Crystal; Symmetry; System; Functional; Result
dinickel orthosilicate spinel; -; -1% strain applied along the [111] axis; PBEsol+DMFT; calculated band gap 5.84 eV
In2Al4PSb5; Cm; -1.2% biaxial strain in the (001) plane; HSE06; volume 29.0 Å³/atom